Computed values

| crystal | symmetry | functional | E_f [eV/atom] | measured |
|---|---|---|---|---|
| C15 YNi2 | - | r²SCAN | -0.37 | - |
| lanthanum cobalt germanide LaCoGe3 | I4mm, tetragonal | r²SCAN | -0.57 | - |
| intermetallic SrLaAl6 | P4/nmm, tetragonal | r²SCAN | -0.33 | - |
| actinium zirconium nitride AcZrN2 | R-3m, rhombohedral | r²SCAN | -1.55 | - |
| ThBeAsN | R-3m, rhombohedral | HSE06+D3 | -1.25 | - |
| ramsdellite titanium dioxide | - | r²SCAN | -3.27 | TiO2 (phase not stated): formation enthalpy -944.7 kJ/mol (298 K) |
| FeOCl (iron oxychloride) | Pmmn, orthorhombic | r2SCAN+rVV10 | -1.47 | formation enthalpy -407.1 kJ/mol (298 K) |
| lutetium yttrium aluminum oxide LuYAl2O6 | Pmn2_1, orthorhombic | LDA | -3.72 | - |
| ordered Rb0.5K0.5AlGe | P4mm, tetragonal | r²SCAN | -0.26 | - |
| lithium lead bromide LiPbBr3 | R3c, rhombohedral | r2SCAN+rVV10 | -1.30 | - |
| hexagonal delafossite copper scandium oxide | - | r²SCAN | -2.59 | - |
| titanium tungsten boride Ti2WB6 | R3m, rhombohedral | r²SCAN | -0.77 | - |
| YSiBr | P4/nmm, tetragonal | r²SCAN | -1.27 | - |
| ThNI (thorium nitride iodide) | P4/nmm, tetragonal | r2SCAN+rVV10 | -2.06 | - |
| spinel tin nitride | Fd-3m, cubic | r2SCAN+rVV10 | -0.02 | - |
| La3ThPO5 | P3m1, trigonal | r²SCAN | -3.42 | - |